Ba3MgSi2 (Ibam) | r2SCAN | electron density of states mass 0.37 m_e | effective density of conduction states at 300 K 5.5e+18 per cm³ | distance to the next conduction band 0.51 eV | hole mass 0.82 m_e | hole density of states mass 1.1 m_e | effective density of valence states at 300 K 2.9e+19 per cm³
Ba2Au6ZnAl (R-3m) | r2SCAN | unscreened plasma energy of free electrons 4.13 eV | least unscreened plasma energy over polarisations 3.31 eV | lowest plasmon 9.10 eV | plasmonic quality −ε1/ε2 at 633 nm 0.40 | sunlight absorbed by an opaque piece 39 % | daylight through a 10 nm film 29 %
NaLi2Sc3S6 (C2/m) | r2SCAN | electron mass (along b) 0.58 m_e | electron mass (at 25° from [101]) 0.60 m_e | electron mass (at 17° from [10−1]) 0.93 m_e
K2Te3 (Pnma) | r2SCAN+rVV10 | bulk modulus 18 GPa